Computed values

Calculations on Sc2OsPd (space group P4/mmm) with DFT (r2SCAN) yield an incompressibility of 144 GPa. Experiment gives unstrained Cu2ZnSiS4 (orthorhombic, wurtzite-derived, Pmn21) a band gap of 3.04 eV. Calculations on Cu2ZnSiS4 (space group Pmn21) (+0.75% uniaxial strain along [001]) with DD-r2SCANH yield a theoretical band gap of 2.8 eV.